ZnAl₂GeN₄ in Pmn2₁; r2SCAN+rVV10; volume: 10.8 Å³ per atom
tungsten(IV) chloride (WCl₄) in C2/m, (31-1) face; r2SCAN+rVV10; surface energy: 0.23 J/m²
BaSc₂O₂ in I4/mmm; r2SCAN+rVV10; shear modulus: 24 GPa; Young's modulus: 60 GPa
molybdenum sesquioxide (Mo₂O₃) in R-3c; Boltzmann equation in r2SCAN+U; share of the lattice thermal conductivity that is tunnelling between modes at 300 K by the Boltzmann equation in r2SCAN+U: 0.84 %; mean width of the phonons, as a share of their frequency, at 300 K by the Boltzmann equation in r2SCAN+U: 0.82 %
defect chalcopyrite CdGa2Te4 in I-4; DD-RSH-CAM with spin-orbit coupling; calculated excess of the least direct gap over the band gap by DD-RSH-CAM: 0.07 eV
(0001)-oriented KZnSb surface in P6₃/mmc; DFT (r2SCAN); ionization potential: 1.46 eV
Hf₄C₃O in R-3m; DFT (r2SCAN); net moment: 0.00 μB per atom
Ti₂NbHg in P4/mmm; DFT (r2SCAN); calculated band gap: 0.00 eV
RbSb₅S₈ in Cm; r2SCAN+rVV10; calculated band gap: 1.04 eV
Ba2CuUO6 in I4/m, (213) surface; DFT (r2SCAN); surface energy: 0.91 J/m²
Zr₃TiN₄ in R-3m; DFT (r2SCAN); plasma energy in r2SCAN: 7.03 eV; resistivity at 300 K of a square wire 8 nm wide in r2SCAN: 31.5 μΩ cm; phonon-limited resistivity at 77 K by Ziman's formula in r2SCAN: 2.03 μΩ cm; Drude lifetime of the electrons at 300 K in r2SCAN: 4.7 fs; rise of the phonon-limited resistivity with temperature at 300 K in r2SCAN: 0.420 % per K; ratio of the highest to the lowest resistivity by direction in r2SCAN: 1.05
AlBN2 in Pmc21; hybrid DFT (HSE06); energy of formation: -1.13 eV per atom
(112)-oriented Al₂BiP surface in I-42d; DFT (r2SCAN); surface energy: 0.79 J/m²
(20-21)-oriented BaIn₂Ge₂ surface in P-3m1; DFT (PBEsol); work function: 3.05 eV
Ag2CuAsSe4 in I-4; DFT (r2SCAN); density: 5.72 g/cm³; energy above competing phases: 20 meV/atom; cohesive energy: 2.96 eV/atom
BaYAgTe₃ in Cmcm; r2SCAN+rVV10; lattice thermal conductivity along a at 300 K by the Boltzmann equation in r2SCAN: 1.98 W/(m K); lattice thermal conductivity along b at 300 K by the Boltzmann equation in r2SCAN: 0.97 W/(m K); lattice thermal conductivity along c at 300 K by the Boltzmann equation in r2SCAN: 1.28 W/(m K); free path beyond which half of the heat is carried at 300 K by the Boltzmann equation in r2SCAN: 20.5 nm; mean lattice thermal conductivity with one isotope of each element at 300 K by the Boltzmann equation in r2SCAN: 1.42 W/(m K); share of the heat-carrying phonons' scattering that is by four-phonon collisions at 300 K by the Boltzmann equation in r2SCAN: 12.9 %